Calculated properties

| Formula | Space group | System | Theory | Result |
|---|---|---|---|---|
| Ca2Pt2Sb | Immm | (112) surface, sites: 2 | RPA, on RPBE's structures | RPA adsorption energy of H -0.50 eV; E<sub>ads</sub>^RPA(CO) -0.99 eV; E<sub>ads</sub>(H) − E<sub>ads</sub>(CO) (RPA) 0.49 eV |
| cubic Ca1 In1 | Pm-3m, No. 221 | (110) slab, sites: 1 | RPA, on RPBE's structures | RPA adsorption energy of H -0.29 eV |
| orthorhombic Gd2 Pb1 Rh2 | Immm, No. 71 | (112) slab, sites: 1 | RPA, on RPBE's structures | RPA adsorption energy of H -0.61 eV |
| Mo2Ga2C | P63/mmc | (0001) surface, sites: 1 | RPA, on RPBE's structures | RPA adsorption energy of H -0.49 eV; RPA adsorption energy of N -0.60 eV; E<sub>ads</sub>(H) − E<sub>ads</sub>(N) (RPA) 0.11 eV |
| monoclinic Sc2 Si4 Ti3 | P2<sub>1</sub>/c, No. 14 | (100) slab, sites: 1 | RPA, on RPBE's structures | RPA adsorption energy of H -0.61 eV |
| L21 Ru<sub>2</sub>NbAl | - | (110) slab | RPA, on RPBE's structures | RPA adsorption energy of H -0.69 eV |
| orthorhombic Ga1 Mg2 Pt2 | Immm, No. 71 | (001) slab, sites: 1 | RPA, on RPBE's structures | RPA adsorption energy of H 0.26 eV |
| Hf2SiAs3 | P-4m2 | (001) surface, sites: 1 | RPA, on RPBE's structures | RPA adsorption energy of H -0.35 eV; E<sub>ads</sub>^RPA(CO) -0.39 eV; E<sub>ads</sub>(H) − E<sub>ads</sub>(CO) (RPA) 0.05 eV |
| monoclinic In1 O3 Ta1 | C2/m, No. 12 | (001) slab, sites: 1 | the study of adsorption in the RPA (on RPBE's orbitals and r²SCAN's structures) | RPA adsorption energy of H 0.82 eV |
| tetragonal Pd1 Rh3 | P4/mmm, No. 123 | (001) slab | RPA, on RPBE's structures | RPA adsorption energy of H -0.46 eV; E<sub>ads</sub>^RPA(CO) -1.52 eV; E<sub>ads</sub>(H) − E<sub>ads</sub>(CO) (RPA) 1.06 eV |
| cubic Bi1 Hf1 Ni1 | F-43m, No. 216 | (110) slab, sites: 1 | RPA, on RPBE's structures | RPA adsorption energy of H -0.98 eV |
| Cu2CdSiS4 | Pmn21 | (010) surface, sites: 1 | RPA, on RPBE's structures | RPA adsorption energy of H 1.55 eV |
| trigonal Cu2 Rh1 | P-3m1, No. 164 | (0001) slab | RPA, on RPBE's structures | RPA adsorption energy of H -0.42 eV; E<sub>ads</sub>^RPA(CO) -0.70 eV; E<sub>ads</sub>(H) − E<sub>ads</sub>(CO) (RPA) 0.28 eV |
| BaPd2Ga | Pmmn | (100) surface | RPA, on RPBE's structures | RPA adsorption energy of H -0.52 eV; E<sub>ads</sub>^RPA(CO) -0.90 eV; E<sub>ads</sub>(H) − E<sub>ads</sub>(CO) (RPA) 0.38 eV |
| tetragonal As1 Nb1 Si1 | P4/nmm, No. 129 | (001) slab, sites: 1 | RPA, on RPBE's structures | RPA adsorption energy of H 0.08 eV |
| cubic Co7 Fe1 | Fm-3m, No. 225 | (111) slab, sites: 1 | RPA, on RPBE's structures | RPA adsorption energy of H -0.39 eV; RPA adsorption energy of O -0.20 eV; E<sub>ads</sub>(H) − E<sub>ads</sub>(O) (RPA) -0.19 eV |
| orthorhombic Au6 Cd1 In1 | Amm2, No. 38 | (100) slab, sites: 1 | RPA, on RPBE's structures | RPA adsorption energy of H 0.36 eV; RPA adsorption energy of O 1.94 eV; E<sub>ads</sub>(H) − E<sub>ads</sub>(O) (RPA) -1.58 eV |
| orthorhombic Hf2 Sb1 Sc1 | Cmcm, No. 63 | (010) slab, sites: 1 | RPA, on RPBE's structures | RPA adsorption energy of H -0.06 eV |
| orthorhombic As3 Cs1 Pd5 | Cmcm, No. 63 | (001) slab, sites: 1 | RPA, on RPBE's structures | RPA adsorption energy of H -0.23 eV; RPA adsorption energy of O 0.14 eV; E<sub>ads</sub>(H) − E<sub>ads</sub>(O) (RPA) -0.37 eV |
| tetragonal Ge1 Hf1 Pd5 | P4/mmm, No. 123 | (001) slab | RPA, on RPBE's structures | RPA adsorption energy of H -0.35 eV; E<sub>ads</sub>^RPA(CO) -0.57 eV; E<sub>ads</sub>(H) − E<sub>ads</sub>(CO) (RPA) 0.22 eV |
| monoclinic Hf2 N4 Zr3 | C2/m, No. 12 | (31-2) slab, sites: 1 | RPA, on RPBE's structures | RPA adsorption energy of H -0.54 eV |
| Ba2PdAl | R3m | (0001) surface | RPA, on RPBE's structures | RPA adsorption energy of H -0.45 eV |
| trigonal Au1 Pd2 Sn2 | P3m1, No. 156 | (11-20) slab | RPA, on RPBE's structures | RPA adsorption energy of H -0.01 eV; E<sub>ads</sub>^RPA(CO) -0.56 eV; E<sub>ads</sub>(H) − E<sub>ads</sub>(CO) (RPA) 0.55 eV |
| rhombohedral C2 Ti1 V1 | R-3m, No. 166 | (10-14) slab, sites: 1 | RPA, on RPBE's structures | RPA adsorption energy of H 0.00 eV |
| HfZr4N4 | I4/m | (001) surface, sites: 1 | RPA, on RPBE's structures | RPA adsorption energy of H -0.55 eV |
| tetragonal Al2 Ir2 Nd1 | P4/nmm, No. 129 | (001) slab | RPA, on RPBE's structures | RPA adsorption energy of H -0.44 eV |
| kotulskite (PdTe) | P63/mmc | (10-10) surface, sites: 1 | RPA, on RPBE's structures | RPA adsorption energy of H 0.29 eV; RPA adsorption energy of S 0.59 eV; E<sub>ads</sub>(H) − E<sub>ads</sub>(S) (RPA) -0.29 eV |
| cubic Li1 Ru2 W1 | Fm-3m, No. 225 | (110) slab | RPA, on RPBE's structures | RPA adsorption energy of H -1.02 eV |